DFT results

Sn2FeLiO6 (R3) was studied in MS-B86bl (remark: doubtful), where its conduction-band effective mass equals 3.31 m_e.